First-principles data

inverse spinel magnesium orthostannate (space group Imma, no. 74) / HSE06 / computed E_g (direct): 4.484 eV